## (2×1)-reconstructed Si₀.₅Ge₀.₅(100) with each dimer atom capped by one H, reaction Ge-H* + SiH3Me → Ge-SiH2Me* + H2 (SiH3Me = methylsilane), A = 1.22 nm² per cell
r²SCAN+rVV10 results
remark: this method missed its lab check on barriers; one random arrangement of the alloy
activation energy Ea referenced to the adsorbed state: 1.98 eV
energy of the transition state with respect to the separated reactants: 1.73 eV

## hexagonal lanthanum oxide in P-3m1, W_La
DFT-r2SCAN results
tungsten Bader net charge at a total defect charge of +3: 3.14 e
tungsten Bader net charge at a total defect charge of +2: 2.77 e
tungsten Bader net charge at a total defect charge of 0: 1.76 e
tungsten Bader net charge at a total defect charge of -1: 1.38 e
tungsten Bader net charge at a total defect charge of -3: 0.77 e